According to GGA-PBEsol, post-perovskite magnesium metagermanate has a bulk modulus B of 178 GPa. As measured, MgGeO3 (ilmenite, R-3) has a bulk modulus of 187 GPa (cubic-anvil XRD).